Computed values

gaseous BBr2I, name: dibromoiodoborane / ωB97M-V//ωB97X-D3(BJ) / B 2p share of the extra electron's orbital in the relaxed anion 39 % / Br 4p share of the extra electron's orbital in the relaxed anion 20 % / B 2s share of the extra electron's orbital in the relaxed anion 16 % / I 5p share of the extra electron's orbital in the relaxed anion 12 % / share of the extra electron's orbital in the relaxed anion that lies outside the free atoms' occupied shells 13 % / root-mean-square radius of the extra electron's orbital in the relaxed anion 2.0 Å
gaseous B(CF3)2, name: bis(trifluoromethyl)boron / ωB97M-V//ωB97X-D3(BJ) (remark: a ground state's spin is unsure) / B 2p share of the extra electron's orbital in the relaxed anion 72 % / F 2p share of the extra electron's orbital in the relaxed anion 10 % / C 2p share of the extra electron's orbital in the relaxed anion 8 % / share of the extra electron's orbital in the relaxed anion that lies outside the free atoms' occupied shells 9 % / root-mean-square radius of the extra electron's orbital in the relaxed anion 1.6 Å
gaseous BCl2(OMe), name: dichloro(methoxy)borane / ωB97M-V//ωB97X-D3(BJ) (remark: the ion is at best metastable) / B 2p share of the extra electron's orbital in the relaxed anion 46 % / Cl 3p share of the extra electron's orbital in the relaxed anion 20 % / B 2s share of the extra electron's orbital in the relaxed anion 19 % / share of the extra electron's orbital in the relaxed anion that lies outside the free atoms' occupied shells 10 % / root-mean-square radius of the extra electron's orbital in the relaxed anion 1.8 Å
gaseous BMe2Cl, name: chlorodimethylborane / ωB97M-V//ωB97X-D3(BJ) (remark: the ion is at best metastable) / B 2p share of the extra electron's orbital in the relaxed anion 48 % / H 1s share of the extra electron's orbital in the relaxed anion 13 % / B 2s share of the extra electron's orbital in the relaxed anion 8 % / Cl 3p share of the extra electron's orbital in the relaxed anion 6 % / share of the extra electron's orbital in the relaxed anion that lies outside the free atoms' occupied shells 22 % / root-mean-square radius of the extra electron's orbital in the relaxed anion 2.5 Å
gaseous BH(NMe2), name: (dimethylamido)hydridoboron / ωB97M-V//ωB97X-D3(BJ) (remark: the ion is at best metastable) / B 2p share of the extra electron's orbital in the relaxed anion 63 % / B 2s share of the extra electron's orbital in the relaxed anion 23 % / share of the extra electron's orbital in the relaxed anion that lies outside the free atoms' occupied shells 7 % / root-mean-square radius of the extra electron's orbital in the relaxed anion 1.9 Å